Relaxed structures from a DFT study of these cases:
- an O vacancy with added 2 H near the interface of Al-doped HfO2/SiO2 on Si(001)
- an O vacancy near the interface of Al-doped HfO2/SiO2 on Si(001)

They can include metastable forms and reference structures, such as a clean host or a free molecule. Learned potentials proposed many of the starting structures, and made any amorphous part.

A periodic cell (Al4H6Hf30O129Si122, charge +2), relaxed in r2SCAN:
291
Lattice="10.8885 0 0 0 10.8885 0 1.0586 -0.7859 38.2747" pbc="T T T"
O 2.985 2.778 0.106
Si 9.403 9.178 0.319
Si 1.952 1.545 0.397
Si 9.948 4.241 0.466
Si 1.21 6.486 0.539
Si 6.464 0.762 0.587
Si 7.26 6.917 0.553
Si 4.819 9.93 0.643
Si 4.092 3.837 0.659
Si 0.218 2.597 1.668
Si 8.316 10.761 1.714
Si 2.862 5.41 1.843
Si 8.404 5.353 1.844
Si 0.096 8.111 1.763
Si 5.683 8.109 1.822
Si 2.984 10.833 1.776
Si 5.631 2.577 1.859
Si 9.714 1.26 3.04
Si 7.012 3.98 3.145
Si 4.266 6.766 3.145
Si 1.548 9.457 3.065
Si 1.526 3.962 3.153
Si 9.702 6.746 3.22
Si 7.045 9.414 3.219
Si 4.246 1.283 3.255
Si 0.185 -0.079 4.443
Si 8.381 2.618 4.474
Si 0.185 5.345 4.517
Si 5.628 5.363 4.481
Si 2.889 8.112 4.488
Si 5.64 10.786 4.542
Si 2.878 2.648 4.562
Si 8.354 8.067 4.596
Si 1.51 1.266 5.878
Si 7.006 1.282 5.86
Si 4.27 4.018 5.865
Si 9.702 3.989 5.874
Si 1.552 6.721 5.854
Si 6.962 6.701 5.905
Si 4.248 9.441 5.888
Si 9.739 9.459 5.863
Si 2.882 -0.086 7.244
Si 8.358 -0.082 7.211
Si 5.627 2.643 7.21
Si 11.052 2.631 7.244
Si 8.334 5.339 7.25
Si 2.912 5.372 7.218
Si 11.07 8.075 7.215
Si 5.597 8.071 7.253
Si 4.262 1.291 8.586
Si 9.686 1.265 8.598
Si 1.55 4.008 8.574
Si 6.964 3.982 8.606
Si 4.241 6.709 8.616
Si 9.699 6.729 8.595
Si 1.514 9.426 8.593
Si 6.986 9.457 8.572
Si 5.636 -0.068 9.942
Si 2.895 2.648 9.95
Si 11.084 5.367 9.939
Si 11.026 -0.114 9.951
Si 8.313 2.604 9.953
Si 5.606 5.345 9.965
Si 2.863 8.069 9.95
Si 8.322 8.098 9.951
Si 9.704 3.978 11.24
Si 4.248 9.442 11.245
Si 1.514 1.254 11.264
Si 4.254 3.992 11.344
Si 6.949 6.741 11.303
Si 6.977 1.267 11.374
Si 1.522 6.727 11.354
Si 9.653 9.453 11.359
Si 2.908 -0.089 12.591
Si 11.016 2.59 12.606
Si 8.372 5.364 12.568
Si 5.616 2.64 12.726
Si 2.912 5.372 12.706
Si 5.536 8.094 12.655
Si 11.018 8.088 12.704
Si 8.293 -0.106 12.789
Si 1.508 3.953 13.921
Si 4.229 1.239 14.028
Si 6.996 4.094 13.984
Si 9.65 6.704 14.036
Si 1.554 9.459 13.977
Si 9.681 1.294 14.109
Si 4.234 6.736 14.131
Si 6.861 9.4 14.107
Si 10.86 5.086 15.243
Si 7.816 7.579 15.225
Si 0.529 0.203 15.286
Si 2.675 2.452 15.274
Si 8.56 3 15.317
Si 6.125 5.87 15.263
Si 2.98 8.281 15.431
Si 5.204 10.493 15.421
O 1.575 1.346 15.819
O 9.729 4.043 15.8
O 4.1 9.376 15.925
H 3.286 3.098 16.466
O 0.778 5.56 16.591
H 8.146 7.925 16.631
O 7.83 2.604 16.743
O 11.029 10.324 16.695
O 5.67 0.292 16.837
O 5.872 5.423 16.842
O 2.233 7.731 16.814
Si 1.129 6.797 17.541
O 9.847 1.432 17.948
O 10.634 7.568 17.893
Si 10.502 -0.026 18.099
Si 8.37 2.045 18.145
Si 6.038 0.064 18.379
Si 5.411 5.468 18.359
O 3.875 4.959 18.462
O 9.412 9.795 18.644
O 7.371 0.921 18.691
O 6.31 9.391 18.682
O 1.663 6.209 18.98
O 5.603 6.922 19.049
Si 9.651 8.232 18.97
O 8.186 7.568 19.102
O 0.757 0.083 19.27
O 8.498 3.15 19.335
O 6.234 4.424 19.279
O 4.936 0.597 19.456
Si 2.665 5.07 19.507
Si 6.673 8.054 19.488
O 1.918 3.631 19.777
Si 7.465 4.016 20.201
O 10.396 8.177 20.427
Si 11.433 0.603 20.785
O 8.298 5.307 20.759
O 9.812 0.99 20.998
Si 1.81 2.617 21.048
O 3.304 5.441 20.984
O 6.587 8.279 21.097
H 3.946 3.209 21.244
O 7.069 0.171 21.352
Hf 5.121 0.758 21.386
O 3.514 2.352 21.413
O 6.808 3.187 21.473
Si 8.553 0.5 21.859
O 0.835 10.319 21.89
Si 8.977 5.778 22.132
O 3.93 10.348 22.145
O 1.968 7.922 22.248
Hf 10.881 8.497 22.235
O 10.595 5.688 22.257
O 1.225 3.315 22.362
Al 7.571 8.639 22.438
O 8.799 7.363 22.541
Hf 3.163 6.48 22.622
O 8.986 9.888 22.552
O 8.303 1.396 23.223
O 8.233 4.814 23.247
Al 11.485 4.61 23.32
O 5.432 1.547 23.359
O 4.365 7.8 23.424
Hf 6.928 2.985 23.466
Hf 2.929 9.508 23.584
O 1.999 5.59 23.993
O 7.001 9.101 24.082
O 0.853 9.023 24.253
H 11.111 -0.093 24.437
O 5.201 3.819 24.375
O 2.705 0.453 24.608
O 10.477 0.642 24.592
O 10.462 3.932 24.607
Hf 8.452 -0.29 24.673
Hf 3.974 2.093 24.736
O 2.284 3.216 24.947
O 10.21 6.61 24.996
Hf 8.785 5.271 25.229
Hf 5.57 7.956 25.247
O 6.95 6.262 25.255
O 7.607 3.505 25.387
O 3.965 9.315 25.394
Hf 11.356 2.302 25.49
O 7.559 0.913 25.804
O 4.312 6.283 25.763
Hf 2.529 5.084 26.007
Hf 11.023 8.137 25.955
O 9.377 9.449 26.014
Hf 5.77 4.771 26.157
O 4.468 1.337 26.483
Hf 2.996 -0.233 26.762
O 1.565 1.344 26.884
O 3.971 3.965 26.877
O 1.427 6.66 26.946
O 6.337 8.525 27.019
O 10.108 2.242 27.097
O 1.014 4.138 27.084
O 1.5 9.261 27.113
Hf 8.131 2.265 27.166
O 8.858 4.754 27.245
O 6.34 3.278 27.58
O 9.858 7.479 27.59
O 6.196 5.874 27.893
Hf 8.754 9.199 28.031
Hf 10.567 5.565 28.085
O 3.879 9.11 28.186
O 8.063 0.322 28.286
Hf 4.52 2.421 28.384
O 3.115 0.808 28.637
Hf 1.124 2.507 28.576
Hf 2.076 7.968 28.65
Hf 5.67 7.691 28.749
O 3.651 6.617 28.99
O 10.283 9.697 29.115
O 2.83 3.36 29.192
Hf 7.14 4.704 29.219
O 5.509 0.909 29.441
O 8.037 2.802 29.368
O 7.676 8.211 29.355
O 10.965 4.057 29.494
O 11.647 6.625 29.594
O 5.282 3.877 29.84
O 8.973 5.705 29.808
Hf 3.908 -0.564 29.929
Hf 7.495 1.034 30.047
O 1.958 9.428 30.117
Hf 3.665 5.051 30.248
O 0.847 1.433 30.306
O 6.49 6.288 30.443
O 5.1 8.69 30.473
Hf 10.972 -0.508 30.803
Al 8.124 7.062 30.791
O 8.991 0.149 31.083
Hf 10.983 5.344 31.12
O 2.029 4.892 31.434
O 3.88 -0.022 31.79
O 6.63 0.37 31.82
O 4.079 6.205 31.798
Al 1.225 2.145 31.934
O 7.516 8.26 32.01
O 9.492 6.598 32.078
O 10.912 3.462 32.325
Hf 5.465 7.666 32.312
O 10.121 9.145 32.27
O 0.949 7.053 32.521
O 11.469 0.614 32.646
O 2.767 2.479 32.619
Si 5.207 0.083 32.672
Hf 7.99 10.044 32.788
Si 10.402 7.682 32.952
O 7.271 3.479 33.133
O 6.289 6.087 33.222
O 5.732 9.543 33.231
Hf 2.609 6.048 33.28
O 3.569 8.037 33.376
O 5.155 1.467 33.465
O 4.659 3.991 33.49
O 9.162 1.424 33.563
Si 3.945 2.529 33.711
Si 6.182 4.586 33.759
Si 10.677 0.925 34.049
Si 10.97 3.722 34.015
Si 8.294 2.74 34.19
O 1.082 4.929 34.161
O 9.433 3.866 34.516
O 10.129 7.955 34.533
O 3.522 -0.405 34.648
O 11.424 2.252 34.61
O 7.635 -0.443 34.689
Si 3.22 8.9 34.735
O 1.627 8.673 34.94
O 10.633 -0.357 34.996
O 3.487 5.898 35.02
O 3.516 2.146 35.231
O 6.575 4.584 35.301
O 7.519 2.069 35.418
Si 11.027 9.004 35.471
Si 7.093 0.55 35.871
Si 3.887 0.671 35.86
O 4.025 8.248 35.963
O 5.481 0.507 36.128
Si 3.905 6.671 36.371
Si 6.364 4.956 36.847
O 5.318 6.179 36.955
O 2.896 0.254 37.077
O 10.894 8.888 37.052
O 7.854 0.246 37.252
H 10.35 2.91 37.519
O 7.762 5.414 37.466
O 2.787 6.518 37.498
H 5.631 8.849 37.49
O 5.818 3.637 37.565
O 1.232 4.569 38.235
O 9.373 7.234 38.239

A periodic cell (Al4H6Hf30O129Si122, charge +2), relaxed in r2SCAN:
291
Lattice="10.8885 0 0 0 10.8885 0 1.0586 -0.7859 38.2747" pbc="T T T"
O 2.973 2.772 0.114
Si 9.386 9.167 0.307
Si 1.942 1.537 0.394
Si 9.935 4.225 0.474
Si 1.196 6.475 0.546
Si 7.238 6.902 0.541
Si 6.443 0.747 0.579
Si 4.799 9.913 0.648
Si 4.082 3.827 0.672
Si 0.208 2.583 1.677
Si 8.299 10.749 1.71
Si 8.383 5.339 1.842
Si 0.078 8.102 1.764
Si 5.669 8.093 1.828
Si 2.967 10.822 1.781
Si 5.618 2.559 1.867
Si 2.848 5.399 1.855
Si 9.699 1.244 3.046
Si 1.532 9.444 3.072
Si 1.513 3.949 3.166
Si 6.999 3.964 3.154
Si 9.683 6.732 3.222
Si 4.253 6.752 3.159
Si 7.032 9.4 3.224
Si 4.231 1.267 3.265
Si 8.368 2.603 4.486
Si 0.168 5.333 4.528
Si 5.616 5.346 4.495
Si 2.874 8.099 4.501
Si 0.17 10.794 4.455
Si 2.866 2.633 4.577
Si 8.34 8.053 4.607
Si 5.626 10.77 4.555
Si 1.497 1.249 5.894
Si 6.993 1.267 5.877
Si 4.259 4.001 5.883
Si 9.688 3.974 5.891
Si 1.537 6.708 5.87
Si 6.95 6.684 5.92
Si 4.234 9.425 5.906
Si 9.727 9.443 5.88
Si 8.346 -0.099 7.23
Si 5.615 2.626 7.235
Si 2.901 5.357 7.236
Si 11.058 8.062 7.24
Si 2.868 -0.102 7.267
Si 11.04 2.615 7.263
Si 8.321 5.322 7.272
Si 5.583 8.053 7.271
Si 9.674 1.248 8.621
Si 4.25 1.272 8.613
Si 1.541 3.99 8.592
Si 6.952 3.966 8.636
Si 4.228 6.692 8.64
Si 9.688 6.713 8.62
Si 1.503 9.412 8.626
Si 6.975 9.437 8.593
Si 5.625 -0.094 9.969
Si 11.013 -0.125 9.985
Si 2.884 2.634 9.977
Si 8.302 2.584 9.983
Si 5.591 5.331 9.998
Si 11.079 5.349 9.958
Si 2.854 8.051 9.985
Si 8.307 8.081 9.98
Si 1.506 1.245 11.302
Si 9.703 3.96 11.26
Si 6.936 6.726 11.343
Si 4.246 9.417 11.288
Si 6.964 1.239 11.402
Si 4.237 3.976 11.381
Si 1.513 6.703 11.386
Si 9.637 9.435 11.391
Si 2.903 -0.105 12.623
Si 11.011 2.589 12.647
Si 8.371 5.341 12.587
Si 5.529 8.073 12.72
Si 11.003 8.065 12.729
Si 8.274 -0.13 12.831
Si 5.603 2.614 12.752
Si 2.9 5.354 12.757
Si 1.49 3.951 13.992
Si 7.003 4.058 13.991
Si 1.546 9.431 13.995
Si 4.218 1.223 14.07
Si 9.669 1.282 14.131
Si 9.629 6.686 14.065
Si 4.225 6.705 14.2
Si 6.849 9.385 14.185
Si 0.509 0.175 15.29
Si 2.655 2.425 15.32
Si 10.83 5.094 15.308
Si 6.138 5.808 15.292
Si 7.805 7.546 15.287
Si 8.551 2.974 15.363
Si 2.957 8.267 15.478
Si 5.179 10.49 15.493
O 1.558 1.305 15.847
O 9.705 4.032 15.846
O 4.07 9.368 15.969
H 3.262 3.049 16.525
O 0.68 5.612 16.678
H 8.163 7.844 16.701
O 10.976 10.294 16.692
O 7.84 2.555 16.796
O 5.97 5.227 16.841
O 5.597 0.294 16.927
O 2.183 7.751 16.858
Si 1.102 6.825 17.632
O 9.907 1.454 17.994
Si 10.57 -0.008 18.114
O 10.657 7.604 18.12
Si 8.392 1.974 18.184
Si 5.465 5.342 18.342
Si 6.058 0.014 18.438
O 3.887 4.989 18.386
O 7.468 0.764 18.681
O 6.25 9.321 18.687
O 9.528 9.855 18.798
O 1.71 6.223 19.031
O 5.749 6.797 18.967
O 0.931 0.16 19.181
Si 9.721 8.309 19.219
O 6.131 4.238 19.332
O 8.237 7.68 19.339
O 8.43 3.016 19.438
Si 2.748 5.098 19.504
Si 6.644 8.01 19.536
O 5.098 0.632 19.607
O 2.027 3.652 19.78
Si 7.351 3.849 20.285
Si 0.73 0.701 20.686
O 10.451 8.321 20.677
O 8.14 5.182 20.801
O 9.997 0.821 20.993
O 3.415 5.471 20.963
Si 1.872 2.725 21.099
O 6.326 8.195 21.111
H 1.635 9.664 21.147
H 4.001 3.257 21.431
O 7.263 -0.219 21.496
Hf 5.324 0.817 21.531
O 3.534 2.414 21.584
O 6.728 3.001 21.569
O 1.334 10.4 21.709
Si 8.759 0.336 21.882
Si 8.786 5.815 22.118
O 10.462 5.846 22.202
O 1.903 7.924 22.179
O 4.104 10.404 22.194
O 1.119 3.474 22.3
Al 7.372 8.817 22.345
O 8.54 7.408 22.373
Hf 3.173 6.571 22.565
Hf 10.684 8.074 22.601
O 9.228 9.87 22.787
O 8.447 1.433 23.041
Al 11.42 4.769 23.283
O 8.242 4.893 23.342
O 5.551 1.531 23.523
O 4.317 7.875 23.455
Hf 7.076 2.931 23.646
Hf 2.967 9.599 23.585
O 1.964 5.713 23.929
O 6.882 9.124 24.024
O 0.946 9.032 24.209
O 5.317 3.845 24.363
O 10.13 7.064 24.459
O 2.85 0.521 24.601
O 10.584 0.986 24.625
Hf 8.92 0.039 24.688
O 10.515 4.266 24.729
Hf 4.05 2.193 24.835
O 2.322 3.326 24.825
Hf 5.631 8.106 25.196
O 6.959 6.421 25.297
Hf 8.829 5.631 25.355
O 3.97 9.355 25.418
Hf 11.412 2.503 25.516
O 7.655 3.836 25.454
O 7.767 1.348 25.553
O 4.299 6.289 25.745
Hf 2.566 5.138 25.919
Hf 11.05 8.222 25.892
Hf 5.79 4.846 26.131
O 9.472 9.559 26.061
O 4.554 1.295 26.537
Hf 3.017 -0.178 26.713
O 3.994 3.877 26.711
O 1.698 1.474 26.792
O 1.376 6.708 26.86
O 9.617 7.075 27.005
Hf 8.249 2.557 27.117
O 1.1 4.182 27.09
O 6.446 8.613 27.056
O 1.501 9.309 27.086
O 10.23 2.264 27.232
O 8.895 4.633 27.317
O 6.338 3.319 27.569
O 6.218 5.899 27.898
Hf 8.551 9.219 27.906
Hf 10.635 5.512 28.055
O 8.001 0.256 28.182
O 3.895 9.1 28.164
Hf 4.535 2.428 28.358
O 3.061 0.828 28.64
Hf 1.161 2.458 28.555
Hf 2.084 7.976 28.588
Hf 5.669 7.706 28.743
O 3.636 6.6 28.95
O 10.183 9.435 29.024
O 2.863 3.389 29.147
Hf 7.131 4.708 29.237
O 8.036 2.792 29.342
O 7.674 8.16 29.339
O 5.475 0.888 29.406
O 11.001 4.034 29.486
O 11.589 6.651 29.503
O 5.293 3.869 29.843
O 8.969 5.688 29.814
Hf 3.871 -0.568 29.894
Hf 7.463 1.008 29.946
O 1.924 9.408 30.05
O 11.692 1.356 30.242
Hf 3.671 5.049 30.229
O 6.471 6.284 30.459
O 5.087 8.689 30.457
Hf 10.88 -0.596 30.678
Al 8.122 7.05 30.785
O 8.955 0.098 30.962
Hf 10.963 5.319 31.093
O 2.016 4.923 31.384
O 3.86 -0.028 31.752
O 6.624 0.394 31.767
O 4.064 6.213 31.782
Al 1.185 2.065 31.876
O 7.503 8.246 32
O 9.478 6.572 32.074
O 10.896 3.421 32.247
O 10.079 9.124 32.218
Hf 5.457 7.656 32.299
O 0.938 7.069 32.482
Si 5.198 0.097 32.613
O 11.417 0.541 32.57
O 2.72 2.449 32.569
Hf 7.956 10.046 32.755
Si 10.384 7.673 32.923
O 7.223 3.459 33.111
Hf 2.586 6.056 33.248
O 6.252 6.075 33.234
O 5.729 9.562 33.18
O 5.122 1.468 33.422
O 3.564 8.036 33.366
O 9.12 1.378 33.489
O 4.608 3.983 33.459
Si 3.897 2.515 33.668
Si 6.138 4.564 33.749
Si 10.95 3.682 33.935
Si 10.643 0.876 33.975
Si 8.264 2.705 34.136
O 1.045 4.904 34.077
O 9.414 3.824 34.441
O 11.399 2.208 34.519
O 10.114 7.945 34.503
O 3.499 -0.418 34.638
O 7.616 -0.468 34.667
Si 3.201 8.889 34.727
O 1.608 8.658 34.928
O 10.605 -0.377 34.961
O 3.425 5.893 35.007
O 3.479 2.132 35.192
O 6.526 4.537 35.293
O 7.523 2.039 35.386
Si 11.004 8.989 35.45
Si 7.076 0.529 35.85
Si 3.865 0.667 35.837
O 4 8.234 35.957
O 5.462 0.51 36.096
Si 3.869 6.654 36.359
Si 6.339 4.938 36.836
O 5.284 6.154 36.928
O 10.864 8.874 37.032
O 2.887 0.258 37.07
O 7.823 0.226 37.239
O 7.736 5.419 37.444
H 10.344 2.891 37.525
O 2.766 6.504 37.501
H 5.605 8.828 37.496
O 5.815 3.626 37.583
O 1.22 4.553 38.245
O 9.357 7.219 38.237

A periodic cell (Al4H6Hf30O129Si122, charge +2), relaxed in r2SCAN:
291
Lattice="10.8885 0 0 0 10.8885 0 1.0586 -0.7859 38.2747" pbc="T T T"
O 2.973 2.779 0.122
Si 9.389 9.172 0.305
Si 1.944 1.541 0.39
Si 9.934 4.225 0.471
Si 1.195 6.476 0.543
Si 7.241 6.906 0.541
Si 6.446 0.751 0.58
Si 4.802 9.916 0.646
Si 4.084 3.831 0.677
Si 0.206 2.582 1.674
Si 8.297 10.748 1.713
Si 8.382 5.339 1.841
Si 0.076 8.101 1.764
Si 5.668 8.094 1.827
Si 2.966 10.822 1.777
Si 5.616 2.558 1.87
Si 2.845 5.401 1.856
Si 9.697 1.244 3.046
Si 1.53 9.444 3.069
Si 1.509 3.947 3.164
Si 6.997 3.964 3.152
Si 9.68 6.731 3.222
Si 4.251 6.753 3.157
Si 7.029 9.399 3.225
Si 4.228 1.265 3.265
Si 8.364 2.6 4.485
Si 0.162 5.329 4.527
Si 5.611 5.343 4.492
Si 2.869 8.097 4.499
Si 0.166 10.79 4.452
Si 2.859 2.63 4.576
Si 8.335 8.048 4.607
Si 5.62 10.766 4.556
Si 1.49 1.244 5.892
Si 6.988 1.264 5.876
Si 4.254 3.997 5.88
Si 9.681 3.97 5.89
Si 1.53 6.705 5.868
Si 6.942 6.679 5.919
Si 4.226 9.421 5.906
Si 9.722 9.438 5.877
Si 8.339 -0.106 7.228
Si 5.606 2.62 7.234
Si 2.894 5.352 7.232
Si 11.049 8.055 7.238
Si 2.858 -0.108 7.266
Si 11.03 2.607 7.26
Si 8.31 5.314 7.272
Si 5.573 8.044 7.27
Si 9.664 1.24 8.62
Si 4.241 1.263 8.611
Si 1.534 3.984 8.584
Si 6.94 3.959 8.637
Si 4.216 6.686 8.642
Si 9.676 6.706 8.616
Si 1.492 9.405 8.626
Si 6.965 9.428 8.587
Si 11.07 5.34 9.948
Si 5.613 -0.108 9.963
Si 10.999 -0.135 9.988
Si 2.871 2.625 9.97
Si 8.288 2.57 9.983
Si 5.577 5.323 10
Si 2.842 8.045 9.987
Si 8.291 8.07 9.977
Si 9.696 3.95 11.247
Si 1.497 1.236 11.297
Si 6.919 6.72 11.345
Si 4.237 9.406 11.292
Si 6.948 1.218 11.4
Si 4.221 3.963 11.378
Si 1.495 6.694 11.381
Si 9.616 9.423 11.391
Si 2.897 -0.109 12.623
Si 10.993 2.573 12.637
Si 8.364 5.33 12.569
Si 5.584 2.592 12.742
Si 2.881 5.345 12.749
Si 5.511 8.062 12.736
Si 10.981 8.053 12.726
Si 8.247 -0.155 12.84
Si 1.465 3.945 13.977
Si 6.999 4.032 13.955
Si 1.53 9.426 13.978
Si 4.212 1.21 14.088
Si 9.649 1.266 14.12
Si 9.599 6.677 14.063
Si 4.198 6.686 14.205
Si 6.821 9.369 14.219
Si 0.492 0.167 15.275
Si 2.63 2.42 15.302
Si 10.793 5.073 15.291
Si 6.112 5.75 15.266
Si 7.768 7.508 15.301
Si 8.524 2.946 15.355
Si 2.92 8.257 15.469
Si 5.149 10.479 15.543
O 1.53 1.308 15.844
O 9.679 4.006 15.838
O 4.028 9.352 15.98
H 3.203 3.043 16.532
O 0.64 5.576 16.675
H 8.134 7.789 16.716
O 10.973 10.286 16.676
O 7.816 2.517 16.784
O 5.941 5.048 16.769
O 2.1 7.752 16.832
O 5.524 0.277 16.989
Si 1.024 6.824 17.602
O 9.902 1.457 17.978
Si 10.56 -0.013 18.097
O 10.575 7.553 18.132
Si 8.367 1.936 18.176
O 3.873 4.933 18.339
Si 5.473 5.265 18.271
Si 6.03 0.011 18.498
O 7.486 0.686 18.639
O 5.73 6.777 18.728
O 6.119 9.316 18.767
O 9.525 9.842 18.758
H 1.753 3.141 18.869
O 1.677 6.205 18.983
O 0.932 0.195 19.152
Si 9.652 8.307 19.227
O 6.116 4.241 19.346
O 8.156 7.703 19.339
O 8.38 2.977 19.425
Si 2.78 5.173 19.462
Si 6.541 7.944 19.494
O 5.139 0.731 19.656
O 1.998 3.603 19.689
Si 7.329 3.817 20.307
Si 0.691 0.664 20.682
O 10.394 8.336 20.671
O 8.148 5.14 20.799
O 3.336 5.445 20.93
O 9.976 0.734 20.971
O 6.105 7.889 21.054
Si 1.843 2.65 21.211
H 1.702 9.658 21.152
O 7.529 10.188 21.381
Hf 4.959 1.143 21.555
O 3.367 2.328 21.63
O 6.713 2.982 21.596
O 1.36 10.397 21.684
Si 8.818 0.09 21.885
Si 8.768 5.814 22.113
O 1.877 7.919 22.104
O 4.095 -0.454 22.188
O 1.065 3.592 22.218
O 10.442 5.885 22.194
Al 7.145 8.635 22.228
O 8.483 7.404 22.333
Hf 3.154 6.602 22.528
Hf 10.679 8.101 22.602
O 9.545 9.893 22.948
O 8.347 1.233 22.965
Al 11.411 4.843 23.281
O 8.265 4.884 23.348
O 5.521 1.534 23.549
O 4.258 7.878 23.488
Hf 3.01 9.637 23.612
Hf 7.111 2.847 23.679
O 1.97 5.766 23.919
O 6.782 8.984 23.92
O 1.042 9.006 24.225
O 5.378 3.826 24.394
O 10.702 1.151 24.534
O 10.13 7.106 24.455
O 2.883 0.55 24.639
Hf 9.108 0.132 24.671
O 10.545 4.335 24.743
O 2.342 3.393 24.798
Hf 4.06 2.24 24.887
Hf 5.626 8.097 25.208
Hf 8.84 5.658 25.347
O 6.975 6.423 25.319
O 4.01 9.391 25.446
O 7.846 1.43 25.47
O 7.688 3.859 25.464
Hf 11.464 2.61 25.553
O 4.326 6.298 25.754
Hf 2.596 5.188 25.915
Hf 11.092 8.244 25.888
Hf 5.827 4.848 26.136
O 9.549 9.621 26.063
O 4.597 1.309 26.569
Hf 3.049 -0.152 26.724
O 4.008 3.879 26.694
O 1.758 1.542 26.797
O 1.407 6.74 26.862
O 9.641 7.115 27.013
Hf 8.277 2.584 27.109
O 1.126 4.223 27.099
O 6.497 8.631 27.061
O 1.529 9.34 27.1
O 10.258 2.278 27.239
O 8.918 4.655 27.329
O 6.363 3.331 27.576
O 6.24 5.915 27.91
Hf 8.572 9.241 27.878
Hf 10.647 5.55 28.065
O 8.023 0.291 28.154
O 3.929 9.119 28.175
Hf 4.561 2.443 28.371
Hf 1.192 2.482 28.573
Hf 2.115 8.001 28.593
O 3.078 0.851 28.662
Hf 5.711 7.73 28.748
O 3.663 6.621 28.951
O 10.197 9.467 29.023
O 2.891 3.415 29.155
Hf 7.162 4.729 29.243
O 7.711 8.195 29.341
O 5.499 0.906 29.416
O 8.062 2.812 29.351
O 11.029 4.06 29.491
O 11.618 6.677 29.51
O 9.005 5.72 29.809
Hf 3.896 -0.551 29.902
Hf 7.493 1.023 29.934
O 5.322 3.894 29.85
O 1.949 9.428 30.058
O 11.712 1.375 30.249
Hf 3.701 5.074 30.231
O 6.51 6.309 30.465
O 5.119 8.708 30.465
Hf 10.901 -0.579 30.672
Al 8.157 7.081 30.783
O 8.978 0.12 30.964
Hf 10.994 5.34 31.096
O 2.045 4.944 31.391
O 3.884 -0.012 31.761
O 6.65 0.416 31.766
O 4.093 6.236 31.785
Al 1.204 2.08 31.884
O 7.533 8.267 32.007
O 9.507 6.592 32.075
O 10.104 9.143 32.218
O 10.92 3.44 32.252
Hf 5.488 7.676 32.303
O 0.966 7.092 32.49
Si 5.226 0.117 32.614
O 11.437 0.558 32.579
O 2.741 2.462 32.573
Hf 7.981 10.069 32.754
Si 10.41 7.694 32.924
O 7.243 3.477 33.121
Hf 2.613 6.073 33.248
O 6.276 6.092 33.242
O 5.757 9.583 33.183
O 5.147 1.485 33.428
O 3.59 8.05 33.377
O 9.142 1.397 33.496
O 4.625 4 33.454
Si 3.919 2.53 33.668
Si 6.155 4.581 33.752
Si 10.971 3.703 33.939
Si 10.665 0.895 33.982
Si 8.287 2.723 34.144
O 1.067 4.925 34.08
O 9.436 3.844 34.447
O 11.419 2.228 34.526
O 10.134 7.966 34.504
O 3.526 -0.406 34.643
O 7.638 -0.447 34.67
Si 3.222 8.902 34.735
O 1.629 8.678 34.939
O 10.626 -0.356 34.972
O 3.446 5.901 35.013
O 3.5 2.147 35.194
O 6.523 4.547 35.301
O 7.548 2.058 35.397
Si 11.022 9.008 35.454
Si 3.885 0.682 35.837
Si 7.096 0.548 35.853
O 4.012 8.242 35.97
O 5.482 0.53 36.105
Si 3.878 6.662 36.366
Si 6.34 4.943 36.843
O 5.286 6.158 36.951
O 10.872 8.884 37.036
O 2.901 0.268 37.066
O 7.837 0.237 37.246
O 7.741 5.422 37.446
H 10.341 2.892 37.523
O 2.765 6.509 37.501
H 5.612 8.832 37.494
O 5.823 3.629 37.592
O 1.219 4.553 38.245
O 9.359 7.224 38.239
